- o-Hf0.5Zr0.5O2(100) on a-SiO2, added Al atom (bonded to 5 O at 1.72 to 1.95 Å; 0.2 Å into the amorphous SiO2 from the interface) at an O vacancy with 2 Al in place of Zr and Hf beside it (charge -2; 0.8 Å into the orthorhombic Hf0.5Zr0.5O2 from the interface) in a stack: PBEsol ΔSCF on HSE06 geometries (remark: atoms' shifts narrowly missed their lab check; one small model of the interface; the alloy is an ordered stand-in; includes a wider rearrangement of the stack; atoms move off their sites) core-level Al 2p binding energy (from the valence band maximum of orthorhombic Hf0.5Zr0.5O2, calibrated to one measured line) 72.21 eV
- As vacancy near the HfO2/Ga-terminated GaAs(001) interface, 4.7 Å into the GaAs from interface 1, the upper cation-terminated (001) face of GaAs against HfO2, at a site bonded to 4 Ga: TASK (remark: one site in one model; not converged with the cell's size; the same calculation in HSE06 missed its lab check) spacing of the (q/q−1) and (q+1/q) charge transition levels, U_eff = ε(q/q−1) − ε(q+1/q), at q = 0 0.07 eV
- diamond (C), In(C), charge 0, spin 1/2, about C3v symmetry, nucleus: In with 12 C at 1.89 to 2.61 Å, part of the defect, 1.95 Å from the atom with the most spin: DD-PBE0 on HSE06 geometries (remark: the isotropic part lacks core polarization) isotropic part of the ¹¹⁵In hyperfine interaction -313 MHz, axial component of the ¹¹⁵In hyperfine tensor, (A∥ − a_iso)/2 147 MHz
- Ge–Se bond cleavage in GeH2(OH)-SeGeH3 (a cluster model of GeSe) by HBr in aqueous solution, 3 further explicit waters, etchant at 1 mol/L, its parts already together, direct path with no adduct: ωB97M-V/SMD//B3LYP-D4 (remark: this method missed its lab check) electronic energy of the reactant complex relative to the isolated reactants -46.2 kJ/mol, E_elec(PC) rel. to isolated reactants -5.0 kJ/mol
- amorphous In-Ga-O with In:Ga = 2:1, In atom (bonded to 6 O at 2.04 to 2.38 Å), defect-free, quenched sample 8: HSE06 on r²SCAN geometries (remark: such values missed their lab check, which had only other elements; a learned potential made the glass; the sign means little, as η is near 1) indium-115 quadrupolar coupling C_Q -237 MHz
- a-InGaZnO (In:Ga:Zn = 3:1:1), In atom (bonded to 5 O; 3.31 Å from the defect) at interstitial H (charge -1; as H on metal; nearest metals In at 1.8 Å, In at 1.9 Å, In at 3.1 Å, In at 3.3 Å and Ga at 3.4 Å): LAK on r²SCAN geometries (remark: such values missed their lab check, which had only other elements; a learned potential made the glass; usually not the lowest form at this charge) indium-115 quadrupolar coupling C_Q 225 MHz
- a shorted capacitor of polar (Pca21) Hf0.5Zr0.5O2 (111) between Pt(111) electrodes, 6 cation planes thick, ordered alloy, fcc Pt strained to fit the film, abrupt single-domain model, polarization counted from cubic fluorite, with Nb in place of all the outermost cations and 1/2 O added for each outermost cation at its top interface, polarized away from the top interface, planes counted from the interface that the polarization points away from: r²SCAN+rVV10 (remark: not checked against measurements; an electrode reconstructed) average Bader charge of the cations in cation plane 1 2.78 e, average Bader charge of the cations in cation plane 2 2.67 e, average Bader charge of the cations in cation plane 3 2.67 e, average Bader charge of the cations in cation plane 4 2.67 e, average Bader charge of the cations in cation plane 5 2.67 e, average Bader charge of the cations in cation plane 6 2.58 e
- adsorbate-free Mo (110) facet, Hf atom (bonded to 4 O, and to Mo of the surface) of intact adsorbed Hf(OiPr)4, coverage 0.65 per nm²: PBEsol ΔSCF on r²SCAN+rVV10 geometries (remark: its lab check passed, but had no case like this; its calibration, in a metal, may not carry over; less sure for a transition metal in a compound) EB(Hf 4f7/2) (EF = 0, calibrated to one experimental line) 15.12 eV
- amorphous Ga-Zn-O with Ga:Zn = 2:1, O atom (of a hydroxyl; neighbours Ga at 1.93 Å (which has 5 O), Zn at 2.08 Å (5 O), Zn at 2.16 Å (5 O); H at 0.973 Å; 0.97 Å from the defect) at interstitial H (charge +1; as a hydroxyl; nearest metals Zn at 2.4 Å, Ga at 2.4 Å, Ga at 2.5 Å, Zn at 2.6 Å and Ga at 2.7 Å): r²SCAN ΔSCF (remark: a learned potential made the glass; without the cell's charged background, about 0.2 eV higher per unit of positive charge) O 1s core-level binding energy shift relative to the O average in the defect-free film 1.31 eV
- gas-phase formation of NbH4Cl and AlH2Cl from NbH3Cl2 and AlH3 via ligand exchange: collision-limit rate theory on ωB97M-V//ωB97X-D3(BJ) (remark: not checked against measurements; no saddle was found, and the real rate may be far lower; the pair may be trapped as a complex) decadic logarithm of an upper limit on the probability that a collision results in reaction at 100 °C in the high-pressure limit -5.1, decadic logarithm of an upper limit on the probability that a collision results in reaction at 200 °C in the high-pressure limit -3.8, decadic logarithm of an upper limit on the probability that a collision results in reaction at 300 °C in the high-pressure limit -2.9, decadic logarithm of an upper limit on the probability that a collision results in reaction at 400 °C in the high-pressure limit -2.3
- amorphous In-Zn-O with In:Zn = 2:1, O atom (bonded to 1 In and 2 Zn; 2.63 Å from the defect) at interstitial H (charge -1; as a hydroxyl; nearest metals Zn at 2.3 Å, Zn at 2.4 Å, Zn at 2.7 Å, In at 2.7 Å and In at 3.0 Å): HSE06 on r²SCAN geometries (remark: such values missed their lab check; a learned potential made the glass; it may ionize in a larger cell; metals trap two of the electrons, and in HSE06 such forms are almost never as stable as charge +1; the sign means little, as η is near 1) electric quadrupole coupling constant C_Q of the O-17 nucleus -5.69 MHz
- amorphous In-Ga oxide (In:Ga = 3:1), In atom (bonded to 6 O; 2.63 Å from the defect) at interstitial H (charge +1; as a hydroxyl; nearest metals Ga at 2.4 Å, In at 2.6 Å, In at 2.7 Å, In at 3.4 Å and In at 3.6 Å): DFT (r2SCAN) (remark: such values missed their lab check, which had only other elements; a learned potential made the glass; the sign means little, as η is near 1) indium-115 quadrupolar coupling C_Q 231 MHz, electric-field-gradient (EFG) asymmetry η 0.90
- abstraction SiCl4(g) + GeH3(g) → SiCl3(g) + GeH3Cl(g): ωB97X-D3(BJ) length of the reacting Si–Cl bond in the first reactant 2.02 angstrom, Mayer bond order of the first reactant's reacting silicon–chlorine bond 1.25, q_Hirshfeld(Si) in the first reactant 0.34 e
- Al0.75Sc0.25N:Zn,Hf (2.08 and 2.08 cat%, respectively), layered hexagonal structure with the layers fixed flat, stress-free, one quasi-random Al34Sc12HfZnN48 cell: DFT (PBEsol) (remark: not checked against measurements) cell length a 3.410 angstrom, lattice parameter c 4.271 angstrom
- Sb on Si's site near the interface of SiO2 on Si(001) (model 3), 1.2 Å into the amorphous SiO2 from interface 2, at a site bonded to 4 O: TASK (remark: one site in one model; includes a wider rearrangement of the stack; not converged with the cell's size; the same calculation in HSE06 missed its lab check) +1/0 CTL with respect to the VBM of Si 0.25 eV, 0/-1 CTL with respect to the VBM of Si 0.54 eV
- hydroxylated α-Al2O3(0001) slab bearing 15.3 bridging OH per square nanometer of surface, band of the O-H stretch of hydrogen-bonded OH bonded to three Al (one mode per cell) at the reacting site after the step O-SiMe3* + AlMe3 → O-AlMe2* + SiMe4 (earlier: SiMe3(NMe2) binds at O-H and loses NMe2 as HNMe2), 1.4 nm² cell: DFT (PBEsol) (remark: not checked against measurements; the product may have lower forms; rough, from few k-points) in-plane infrared intensity Ix + Iy per cell 1400 km/mol
- a-InGaZnO (In:Ga:Zn = 2:1:3), O atom (bonded to 3 In; to 3 In and 1 Zn without the defect; 2.41 Å from the defect) at an O vacancy with one H 3.6 Å away (charge -1; as H on metal; the missing O was bonded to 1 In, 2 Ga and 1 Zn; the metals nearest to the vacant site are Ga at 1.3 Å, In at 1.7 Å, Zn at 2.7 Å, Ga at 3.1 Å and Zn at 3.3 Å): DFT (r2SCAN) (remark: not checked against measurements; a learned potential made the glass; metals trap two of the electrons, and in HSE06 such forms are almost never as stable as charge +1; without the cell's charged background, about 0.2 eV higher per unit of positive charge; with the core hole its sign may differ) ΔEB(O 1s, initial state) with respect to the pristine-film O average -0.35 eV, ΔEB(O 1s, initial state) with respect to the same site in the defect-free cell -0.54 eV
- aqueous cleavage of the Si-H bond of Si-H at a corner of a ten-atom cage cut from silicon and capped with H, as on a (111) face (a cluster model of silicon) by water (helped by H3PO4), 3 further explicit waters, etchant at 1 mol/L, associative path: r²SCAN-D4/SMD//B3LYP-D4 (remark: this method missed its lab check; in ωB97M-V/SMD it lies below a neighboring minimum, so is no barrier from that side) relative Gibbs energy of TS1 (Si-O bond forming and H transfer, 25 °C, separated reactants taken as zero) 130.7 kJ/mol
- gas-phase formation of SiCl2(CH3)2 and AlH(CH3)2 from SiHCl2CH3 and Al(CH3)3 via ligand exchange: PBE0-D3(BJ)//ωB97X-D3(BJ) (remark: not checked against measurements) activation enthalpy at 298 K relative to the separated reactants on the singlet surface 66.2 kJ/mol
- α-cristobalite SiO2(101) surface with 4.9 single silanol groups per nm², band of the symmetric Si-C stretch of CH3 bonded to Si (mixed with the symmetric Si-O stretch of O bonded to two Si; one mode per cell) at the reacting site before the step O-SiMe3* + GaMe3 → O-GaMe2* + SiMe4 (earlier: SiMe3(NMe2) binds at O-H and loses NMe2 as HNMe2), 1.6 nm² cell: DFT (PBEsol) mean bond distance of the stretching bonds 1.864 angstrom
- Si2H6 adsorbed on Ru(0001) precovered with 11.8 F per nm², 1.02 nm² cell: optB88-vdW//rev-vdW-DF2 (remark: the same calculation in rev-vdW-DF2 missed its lab check on clean surfaces; it may split as it lands) adsorption energy (negative values indicate binding) -1.32 eV
- AlAs in F-43m, Al PKA, bonded to 4 As, 144-atom cell at 0 K, kicked about 3° off [110], 38° from pointing at a bonded neighbour, on a line that passes 0.2 Å from the Al atom 4.0 Å ahead, one trajectory after a recoil of 11.9 eV: r²SCAN molecular dynamics ΔE_pot at 407.79 fs (relative to the pristine crystal) 8.00 eV, ΔE_pot at 607.45 fs (relative to the pristine crystal) 7.52 eV
- polar o-phase (Pca21) HfO2 (001) film with 6 layers of metal ions and vacuum on both sides, polar axis c, 1×2 cell, with 2 × (OH⁻ added on the positive face and H⁺ added on the negative face), doped with 1 Ta for Hf and 1 N for O per 52 Å² cell, dopants in the outermost cation layer at the polarization's negative face: r²SCAN on r²SCAN+rVV10 geometries (remark: not checked against measurements; sensitive to the arrangement of H) change in the vacuum level difference across the slab relative to the undoped slab (positively polarised face minus negatively polarised face) -1.16 eV
- Pt(001)/P4mm-PbTiO3(001)/Pt(001) junction in short circuit, 17 cation planes thick, ending in TiO2, fcc Pt strained to fit the film, abrupt single-domain model, with Al in place of all the outermost cations at its top interface, polarized toward the top interface: r²SCAN+rVV10 (remark: not checked against measurements; carriers spilled into the film in r2SCAN+rVV10, so barriers and fields reflect a pinned band edge, not the interface) zero-field polarization along the film normal for the mid-film geometry 79.2 μC/cm2, electric flux density D at mid-thickness of the film 77.5 μC/cm2
- organosilicate glass (SiCOH) with CH2 as a quarter of its bridges (modelled as Si32C16O48H32), reaction Si-O + CH3OH → Si-OCH3 + H-O of one molecule with one Si-O bond, at one 1.63 Å bond picked for a low transition state, with the attacked Si bonded to 4 O, and the leaving O to 2 Si at an angle of 134° to the bond: PBE0-D3(BJ) on r²SCAN+rVV10 geometries (remark: not checked against measurements; the glass is a bond-switching model) pre-reactive complex energy relative to the separated reactants (free molecule and empty glass) -0.49 eV
- Ga2O3 in the amorphous phase, O atom (bonded to 3 Ga at 1.87 to 1.95 Å), defect-free, quenched sample 5: DFT (r2SCAN) (remark: such values missed their lab check; a learned potential made the glass) electric quadrupole coupling constant C_Q of the O-17 nucleus 5.56 MHz, electric-field-gradient (EFG) asymmetry η 0.43
- layered hexagonal (held flat) AlN with Zn on 16.7% of the cation sites and Zr on 16.7% of the cation sites, clamped to the wurtzite phase's (0001) plane at +1% biaxial strain, one quasi-random Al32Zn8Zr8N48 cell: DFT (PBEsol) (remark: not checked against measurements) cell length a 3.257 angstrom, lattice parameter c 4.565 angstrom
- outward diffusion of nitrogen at the Al-terminated γ-TiAl(110) surface, indices of the four-atom cell, the most weakly bound atom of an adsorbed layer of 4.4 N atoms/nm² (3 per cell), with the others left on the surface, from its most stable site up to 2.15 Å deep to that on the surface: rev-vdW-DF2 + harmonic transition-state theory (remark: not checked against measurements; the shallow and deep sites lie at nearly one depth) log₁₀[k(200 °C)/s⁻¹] -5.7, log₁₀[k(300 °C)/s⁻¹] -2.4, log₁₀[k(400 °C)/s⁻¹] -0.1
- gas-phase dissociative electron attachment e⁻ + Ga(NH2)(NHtBu)2 → Ga(NH2)(NHtBu) + NHtBu⁻: r²SCAN-D4//ωB97X-D3(BJ) (remark: not checked against measurements) minimum energy thermochemically required for the reaction at 0 K 2.65 eV
- HfSiO4 glass, reaction Si-O + HBr → Si-Br + H-O of one molecule with one Si-O bond, at one 1.6 Å bond picked as typical, with the attacked Si bonded to 4 O, and the leaving O to 2 Si at an angle of 131° to the bond: r²SCAN+rVV10 (remark: this method missed its lab check on reaction energies; a learned potential made the glass; the search is unsure in glasses with a metal; the molecule splits at another bond first; the attacked bond doesn't fully break) Gibbs energy of reaction ΔrG (25 °C, all partial pressures 1 bar) 2.14 eV, Gibbs energy of reaction ΔrG (400 °C, all partial pressures 1 bar) 2.73 eV, Gibbs energy of reaction ΔrG (900 °C, all partial pressures 1 bar) 3.47 eV
- Si–N scission reaction between F⁻ and a water-solvated silicon nitride cluster (Si(NH2)2(OH)-NHSiH3), 4 further explicit waters, etchant at 1 mol/L, associative path: PBE0-D3(BJ)/SMD//B3LYP-D4 (remark: this method missed its lab check; ωB97M-V's Si-N barriers are far below those from measured etch rates) activation free energy at 25 °C (largest rise from the reactants or any earlier minimum) 55.4 kJ/mol, per-bond log10 TST rate (rate in s⁻¹) for 1 M etchant at T = 25 °C 3.1
- initially bare Al(100), then modified (added F: 3.1 per nm²), recoil ejection of AlF from the surface, kick along the outward normal to the group AlF as a whole, which has 3 Al-F bonds to the surface and whose Al lies 1.62 Å below the highest atom, 1.27 nm² cell at 0 K: DFT (r2SCAN) ⟨d(Al-F)⟩ to the surface before the kick 1.72 angstrom, Al-F bond length within the group before the kick 1.63 angstrom, net Bader charge on the group before the kick 1.69 e, atoms-in-molecules (AIM) charge on the kicked Al before the impulse 2.52 e, average QTAIM charge of the F atoms directly bonded to it before the impulse -0.94 e